First-principles data

Within harmonic transition-state theory on rev-vdW-DF2, the reaction ScCp2Cl* + SiH3* → ScCp2* + SiH3Cl* on Sc/Si-terminated ScSi(010) (axes c < a < b) (remark: this method missed its lab check on barriers) is found to have a log10 of the forward rate constant in s⁻¹ (200 °C, per site at unit coverages) of -4.6, a log10 of the forward rate constant in s⁻¹ (300 °C, per site at unit coverages) of -1.8, a log10 of the forward rate constant in s⁻¹ (400 °C, per site at unit coverages) of 0.1 and a log10 of the backward rate constant in s⁻¹ (300 °C, per site at unit coverages) of 10.6.

Within harmonic transition-state theory on optB88-vdW//rev-vdW-DF2, the reaction Ni(PF3)* → Ni* + PF3* on Al-terminated NiAl(100) (remark: the same calculation in rev-vdW-DF2 missed its lab check on barriers; only an estimate, as no saddle converged) is found to have a log10 of the forward rate constant in s⁻¹ (200 °C) of 1.3, a log10 of the forward rate constant in s⁻¹ (300 °C) of 3.4, a log10 of the forward rate constant in s⁻¹ (400 °C) of 4.8 and a log10 of the backward rate constant in s⁻¹ (300 °C, per site at unit coverages) of -2.9.

Within harmonic transition-state theory on r2SCAN+rVV10//rev-vdW-DF2, the reaction Mo(N(CH3)2)4* + H* → Mo(N(CH3)2)3* + HN(CH3)2* on Mo(321) precovered with 10.8 H per nm² (1.67 nm² of surface per periodic cell) (remark: the same calculation in rev-vdW-DF2 missed its lab check on clean surfaces' barriers; only an estimate, as no saddle converged; may be too fast, as any rise to the separated fragments isn't counted) is found to have a log10 of the forward rate constant in s⁻¹ (200 °C, per site at unit coverages) of 2.8, a log10 of the forward rate constant in s⁻¹ (300 °C, per site at unit coverages) of 4.8 and a log10 of the forward rate constant in s⁻¹ (400 °C, per site at unit coverages) of 6.2.

Within harmonic transition-state theory on rev-vdW-DF2, *(CH3)2NNH2 → *CH3N(CH2)NH2 + *H on Ru(0001) predosed with fluorine to 11.8 atoms nm⁻² (1.02 nm² of surface per periodic cell) (remark: this method missed its lab check on clean surfaces' barriers; the barrier may be too high, as the path starts above the reactants' lowest state; may be too fast, as any rise to the separated fragments isn't counted) is found to have a log10 of the forward rate constant in s⁻¹ (200 °C) of 3.9, a log10 of the forward rate constant in s⁻¹ (300 °C) of 5.3 and a log10 of the forward rate constant in s⁻¹ (400 °C) of 6.2.

Within harmonic transition-state theory on r2SCAN+rVV10//rev-vdW-DF2, the reaction AlCl3* → AlCl2* + Cl* on Al/Sc-terminated Al3Sc(111) precovered with 16.4 Al per nm² (1.16 nm² cell) (remark: the same calculation in rev-vdW-DF2 missed its lab check on clean surfaces' barriers; the surface itself rearranges; an adsorbed state may be short-lived; may be too fast, as any rise to the separated fragments isn't counted; further bonds break past the saddle) is found to have a log10 of the forward rate constant in s⁻¹ (200 °C) of 8.4, a log10 of the forward rate constant in s⁻¹ (300 °C) of 9.2 and a log10 of the forward rate constant in s⁻¹ (400 °C) of 9.8.

cyclo[CH(O)CHCHCH2CHCH]* → cyclo[CH(O)CHCHCHCHCH]* + H* on Ir(100) was studied in harmonic transition-state theory on optB88-vdW//rev-vdW-DF2 (remark: the same calculation in rev-vdW-DF2 missed its lab check on barriers), where its log10 of the forward rate constant in s⁻¹ (200 °C) equals 7.5, its log10 of the forward rate constant in s⁻¹ (300 °C) equals 8.6, its log10 of the forward rate constant in s⁻¹ (400 °C) equals 9.3 and its log10 of the backward rate constant in s⁻¹ (300 °C, per site at unit coverages) equals 4.2.

SiH4* + I* → SiH3* + HI* on Si-terminated NbSi2(10-12) with an I precoverage of 5.2 per nm² (1.53 nm² of surface per periodic cell) was studied in harmonic transition-state theory on optB88-vdW//rev-vdW-DF2 (remark: the same calculation in rev-vdW-DF2 missed its lab check on clean surfaces' barriers; the layer rearranges into a higher form than its reference, and a lower one may exist; the barrier may be too high, as the path starts above the reactants' lowest state), where its log10 of the forward rate constant in s⁻¹ (200 °C, per site at unit coverages) equals -11.2, its log10 of the forward rate constant in s⁻¹ (300 °C, per site at unit coverages) equals -7.0 and its log10 of the forward rate constant in s⁻¹ (400 °C, per site at unit coverages) equals -4.0.

Within harmonic transition-state theory on optB88-vdW//rev-vdW-DF2, the reaction Rh(EtCp)(chd)* + O* → Rh(EtCp)* + cyclo[CH(O)CHCH2CH2CHCH]* on Rh(211) precovered with 7.9 O per nm² (1.78 nm² cell, chd: 1,3-cyclohexadiene) (remark: the same calculation in rev-vdW-DF2 missed its lab check on clean surfaces' barriers; the layer rearranges into a higher form than its reference, and a lower one may exist; an adsorbate's ring lies on the surface, and has nearly left its metal; the barrier may be too high, as the path starts above the reactants' lowest state; the barrier may be too low, as DFT didn't follow the whole path; DFT didn't follow the whole path; may be too fast, as any rise to the separated fragments isn't counted) is found to have a log10 of the forward rate constant in s⁻¹ (200 °C, per site at unit coverages) of -17.1, a log10 of the forward rate constant in s⁻¹ (300 °C, per site at unit coverages) of -11.8 and a log10 of the forward rate constant in s⁻¹ (400 °C, per site at unit coverages) of -8.1.

the reaction Al(N(CH3)2)2(Cp)* → Al(N(CH3)2)(Cp)* + N(CH3)2* on Al/Cu-terminated η2-CuAl(001) (axes b < c < a) was studied in harmonic transition-state theory on r2SCAN+rVV10//rev-vdW-DF2 (remark: the same calculation in rev-vdW-DF2 missed its lab check on barriers; an adsorbate's ring lies on the surface, and has nearly left its metal), where its log10 of the forward rate constant in s⁻¹ (200 °C) equals 7.1, its log10 of the forward rate constant in s⁻¹ (300 °C) equals 8.6 and its log10 of the forward rate constant in s⁻¹ (400 °C) equals 9.6.

dissociation of adsorbed HCl into adsorbed Cl and H on Si-terminated IrSi(011) (lattice axes ordered b < a < c) precovered with 12.7 F per nm² (1.57 nm² of surface per periodic cell) was studied in harmonic transition-state theory on rev-vdW-DF2 (remark: this method missed its lab check on clean surfaces' barriers; the surface itself rearranges; the layer rearranges into a lower form than its reference; the layer has a lower arrangement that the search missed; counts from the reactant's rearranged layer; the search may have missed a lower arrangement of the layer; may include a further rebuilding of the surface; the layer is metastable; only an estimate, as no saddle converged), where its log10 of the forward rate constant in s⁻¹ (200 °C) equals 11.8, its log10 of the forward rate constant in s⁻¹ (300 °C) equals 11.6 and its log10 of the forward rate constant in s⁻¹ (400 °C) equals 11.4.

Within harmonic transition-state theory on rev-vdW-DF2, the reaction Ti(CH3CH(CH3)O)4* → Ti(CH3CH(CH3)O)3(CH3C(CH3)O)* + H* on Si-terminated C54-TiSi2(111) precovered with 8.8 Si per nm² (1.82 nm² of surface per periodic cell) (remark: this method missed its lab check on clean surfaces' barriers; the barrier may be too high, as the path starts above the reactants' lowest state; the search may have missed a lower arrangement of the layer; may be too fast, as any rise to the separated fragments isn't counted) is found to have a log10 of the forward rate constant in s⁻¹ (200 °C) of -4.0, a log10 of the forward rate constant in s⁻¹ (300 °C) of -1.0, a log10 of the forward rate constant in s⁻¹ (400 °C) of 1.1 and a log10 of the reaction probability per collision from the gas (300 °C) of -6.2.

Hf(NH)F2* → Hf(HF)NF* on Hf/N-terminated HfN(100) was studied in harmonic transition-state theory on r2SCAN+rVV10//rev-vdW-DF2 (remark: the same calculation in rev-vdW-DF2 missed its lab check on barriers; probably too high; no saddle, and the path may rise further), where its log10 of the forward rate constant in s⁻¹ (200 °C) equals -15.4, its log10 of the forward rate constant in s⁻¹ (300 °C) equals -10.3 and its log10 of the forward rate constant in s⁻¹ (400 °C) equals -6.8.